DFT results

With RPBE, we obtain for orthorhombic TiSi2 (Fddd, No. 70) (C54 (axis setting b < a < c), under negative hydrostatic pressure) (remark: not checked against measurements; in r2SCAN an instability sets in before the peak) an ideal hydrostatic tensile strength (first peak of the true stress) of 19.8 GPa and an engineering mean linear strain at the peak stress of 14 %.